* 4H-carborundum, substitutional chlorine impurity at the carbon site, 4H polytype, C(h) site, q = -1, no phonon-carrier scattering, directionally averaged: PBEsol (partly with r2SCAN force constants) + T-matrix and Boltzmann transport (remark: the same calculation in r2SCAN missed its lab check on dopants that give free carriers; the defect's scattering is probably a little low; from a small supercell, whose images affect the defect strongly) threshold defect concentration (lowering the lattice thermal conductivity at 300 K by 10%) 3.6e+18 cm⁻³, threshold defect concentration (lowering the lattice thermal conductivity at 300 K by 50%) 6.6e+19 cm⁻³
* single Ta adatom at a close-packed step on the Cu(100) surface: transition-state theory on PBEsol with r2SCAN+rVV10's prefactor (remark: the same calculation in r2SCAN+rVV10 missed its lab check on barriers; the adatom is metastable, as it's lower once it enters or rearranges the surface; functionals disagree on its spin; the prefactor is assumed, and may be tenfold off) rate per path of descending the step by exchange (25 °C) 2.4e+08 s⁻¹, rate per path of descending the step by exchange (100 °C) 1.5e+09 s⁻¹, rate per path of descending the step by exchange (250 °C) 1.2e+10 s⁻¹, rate per path of descending the step by exchange (400 °C) 3.8e+10 s⁻¹
* beta-gallia, substitutional indium impurity at the gallium site complexed with a native gallium interstitial, net charge +3, at one Ga lattice position having 4 O atoms 1.84 to 1.87 Å away and another having 6 O atoms 1.94 to 2.07 Å away: r2SCAN meta-GGA (remark: such values missed their lab check) initial-state O 1s binding-energy shift from the perfect crystal (one atom 3.0 Å from the defect's centre, the higher in value of 2 sorts there) 2.18 eV, initial-state O 1s binding-energy shift from the perfect crystal (one atom 3.1 Å from the defect's centre, the lower in value of 2 sorts there) 0.79 eV, initial-state O 1s binding-energy shift from the perfect crystal (one atom 3.1 Å from the defect's centre, the higher in value of 2 sorts there) 1.46 eV, initial-state O 1s binding-energy shift from the perfect crystal (one atom 3.7 Å from the defect's centre) 1.53 eV, initial-state O 1s binding-energy shift from the perfect crystal (one atom 4.1 Å from the defect's centre) 1.11 eV, initial-state O 1s binding-energy shift from the perfect crystal (one atom 4.4 Å from the defect's centre) 0.73 eV
* gaseous CrS, name: chromium monosulfide: binary-encounter-Bethe (BEB) theory on G0W0 levels//ωB97X-D3(BJ) (remark: not checked against measurements; spin-contaminated) total electron-impact ionization cross section at 8 eV 0.0397 Å², total electron-impact ionization cross section at 10 eV 0.667 Å², total electron-impact ionization cross section at 12 eV 1.91 Å², total electron-impact ionization cross section at 15 eV 3.52 Å², total electron-impact ionization cross section at 20 eV 5.45 Å², total electron-impact ionization cross section at 30 eV 7.75 Å²
* indium-doped wurtzite Zn0.67Mg0.33O (4.17% of the cation sites) with 2.08% compensating cation vacancies, cell and ions relaxed to zero stress, single Zn29Mg16In2O48 SQS cell: DFT-LDA (remark: not checked against measurements) static permittivity perpendicular to c (at fixed strain) 7.69, static permittivity along c (at fixed strain) 9.75
* amorphous Ga-Zn oxide (Ga:Zn = 1:5), O atom (bonded to 1 Ga and 2 Zn; 2.87 Å from the defect) at an O vacancy (charge 0; the missing O was bonded to 1 Ga and 3 Zn; nearest metals Zn at 1.5 Å, Zn at 1.6 Å, Zn at 1.6 Å, Ga at 2.6 Å and Zn at 3.2 Å): LAK on r2SCAN geometries (remark: such values missed their lab check; a learned potential made the glass; the sign means little, as η is near 1) quadrupole coupling C_Q of ¹⁷O 4.61 MHz
* Ti2AlN (space group P6_3/mmc, hexagonal), substitutional antimony impurity at the nitrogen site: optB86b-vdW on r2SCAN geometries (remark: not checked against measurements) solution energy (against bulk Sb and N2) 9.54 eV
* a-In-Ga-O (cation ratio In:Ga = 1:2), Ga atom (bonded to 4 O at 1.80 to 1.92 Å), pristine, quenched model 4: LAK on r2SCAN geometries (remark: such values missed their lab check; a learned potential made the glass) quadrupole coupling C_Q of ⁷¹Ga -31.2 MHz